DFT results

Ti-for-Ni substitution at the (111) twin boundary of MnP-structure NiSi, with 2.63 solute atoms per square nanometre
functional: PBEsol + Landauer transport
remark: the same calculation in r2SCAN missed its lab check on pure metals' clean boundaries; may not be converged
excess specific resistance relative to the clean boundary: 0.86 fΩ m²
AR: 2.33 fΩ m²
electron reflection coefficient R (mean): 59.1 %
conductance per area from the Landauer formula: 0.2540 ×10¹⁵ S/m²

Ta substituting for Sc at the Σ3 (112)[1-10] symmetric tilt grain boundary in L12 Al3Sc, 0.61 solute atoms per nm²
functional: PBEsol + Landauer transport
remark: the same calculation in r2SCAN missed its lab check on pure metals' clean boundaries; may not be converged
excess specific resistance relative to the clean boundary: 0.030 fΩ m²
AR: 1.77 fΩ m²
electron reflection coefficient R (mean): 50.0 %
conductance per area from the Landauer formula: 0.2823 ×10¹⁵ S/m²

Ni at the Σ3(112)[1-10] symmetric tilt GB in fcc Rh, solute in place of Rh, solute density per area 5.65 nm⁻²
functional: r²SCAN + Landauer transport
remark: this method missed its lab check on pure metals' clean boundaries; the functionals differ widely on the added resistance; what a magnetic solute adds depends strongly on the functional; the functionals differ on the solute's moment; may not be converged
excess specific resistance relative to the clean boundary: 0.039 fΩ m²
AR: 0.407 fΩ m²
electron reflection coefficient R (mean): 48.5 %
conductance per area from the Landauer formula: 1.192 ×10¹⁵ S/m²

Ti at the Σ9 (221)[1-10] symmetric tilt grain boundary in fcc Ir, solute in place of Ir, solute density per area 1.13 nm⁻²
functional: PBEsol + Landauer transport
remark: the same calculation in r2SCAN missed its lab check on pure metals' clean boundaries; may not be converged
excess specific resistance relative to the clean boundary: 0.068 fΩ m²
AR: 0.678 fΩ m²
electron reflection coefficient R (mean): 57.3 %
conductance per area from the Landauer formula: 0.8445 ×10¹⁵ S/m²

Si at the Σ19 (331)[1-10] symmetric-tilt GB of fcc Al, solute in place of Al, solute density per area 1.15 nm⁻²
functional: r²SCAN + Landauer transport
remark: this method missed its lab check on pure metals' clean boundaries; may not be converged
excess specific resistance relative to the clean boundary: 0.001 fΩ m²
AR: 0.375 fΩ m²
electron reflection coefficient R (mean): 34.0 %
conductance per area from the Landauer formula: 0.9062 ×10¹⁵ S/m²

NiAl bicrystal (CsCl structure type) with Ni atoms replaced by Mo at its Σ9 (221)[1-10] symmetric tilt boundary, with 4.06 solute atoms per square nanometre
functional: PBEsol + Landauer transport
remark: the same calculation in r2SCAN missed its lab check on pure metals' clean boundaries; a lower structure may exist; may not be converged
excess specific resistance relative to the clean boundary: 0.27 fΩ m²
AR: 1.33 fΩ m²
electron reflection coefficient R (mean): 58.7 %
conductance per area from the Landauer formula: 0.4397 ×10¹⁵ S/m²

Ti at the Σ9 (114)[1-10] symmetric tilt grain boundary in bcc W, solute in place of W, solute density per area 1.17 nm⁻²
functional: r²SCAN + Landauer transport
remark: this method missed its lab check on pure metals' clean boundaries; may not be converged
excess specific resistance relative to the clean boundary: 0 fΩ m²
AR: 1.32 fΩ m²
electron reflection coefficient R (mean): 53.5 %
conductance per area from the Landauer formula: 0.4039 ×10¹⁵ S/m²

Σ5 (001) twist bicrystal of bcc Mo with Cu at the interface, solute in place of Mo, solute density per area 2.01 nm⁻²
functional: PBEsol + Landauer transport
remark: the same calculation in r2SCAN missed its lab check on pure metals' clean boundaries; may not be converged
excess specific resistance relative to the clean boundary: -0.040 fΩ m²
AR: 1.03 fΩ m²
electron reflection coefficient R (mean): 56.7 %
conductance per area from the Landauer formula: 0.5519 ×10¹⁵ S/m²

hcp-Ru (21-31) twin boundary (solute: Ni), solute in place of Ru, solute density per area 3.21 nm⁻²
functional: LAK + Landauer transport
remark: the same calculation in r2SCAN missed its lab check on pure metals' clean boundaries; may not be converged
excess specific resistance relative to the clean boundary: 0.039 fΩ m²
AR: 0.817 fΩ m²
electron reflection coefficient R (mean): 55.3 %
conductance per area from the Landauer formula: 0.6772 ×10¹⁵ S/m²

N at the Σ9 (114)[1-10] symmetric tilt grain boundary in fcc Cu, solute in interstitial positions, 0.92 per nm² of boundary area
functional: PBEsol + Landauer transport
remark: the same calculation in r2SCAN missed its lab check on pure metals' clean boundaries; a lower structure may exist; may not be converged
excess specific resistance relative to the clean boundary: 0.133 fΩ m²
AR: 0.251 fΩ m²
electron reflection coefficient R (mean): 22.2 %
conductance per area from the Landauer formula: 0.8840 ×10¹⁵ S/m²

Mn in place of Si at the (131) twin boundary in C54-phase TiSi2, coverage of 2.74 solute atoms per nm², with c the longest axis and a the shortest
functional: PBEsol + Landauer transport
remark: the same calculation in r2SCAN missed its lab check on pure metals' clean boundaries; what a magnetic solute adds depends strongly on the functional; may not be converged
excess specific resistance relative to the clean boundary: 0.11 fΩ m²
AR: 2.03 fΩ m²
electron reflection coefficient R (mean): 55.9 %
conductance per area from the Landauer formula: 0.2750 ×10¹⁵ S/m²

Ti substituting for Al at the Σ5 (210)[001] symmetric tilt grain boundary in CsCl-type RuAl, 2.51 solute atoms per nm²
functional: r²SCAN + Landauer transport
remark: this method missed its lab check on pure metals' clean boundaries; the solute hardly binds there; the solute's site lies off the boundary plane; may not be converged
excess specific resistance relative to the clean boundary: 0.11 fΩ m²
AR: 1.92 fΩ m²
electron reflection coefficient R (mean): 71.9 %
conductance per area from the Landauer formula: 0.3753 ×10¹⁵ S/m²